At the DFT-PBEsol level, Cr2AgScO8 (I-4m2) shows an elastic-constant Debye temperature TD of 380.4 K.
According to DFT-PBEsol, CuAg2SbTe4 (I-42m) has a lowest optical phonon frequency at Γ (imaginary shown as negative) of 37.46 1/cm.
According to hybrid DFT (HSE06), HfPt (P4/nmm) has a mean density of states in a window of roughly ±0.4 eV centred on EF of 0.601 states/eV per atom.
At the rVV10+U level, Al2ZnNiCa (I4mm) shows a cell volume per atom of 18.4 Å^3/atom.